First-principles data

| crystal | case | theory | remark | ¹¹⁵In C_Q [MHz] | electric-field-gradient (EFG) asymmetry η |
|---|---|---|---|---|---|
| amorphous InGaZnO4 of low density (4.75 g/cm³) | In atom (bonded to 5 O at 2.08 to 2.44 Å), defect-free, quenched sample 5 | r2SCAN | such values missed their lab check, which had only other elements; a learned potential made the glass | -331 | 0.56 |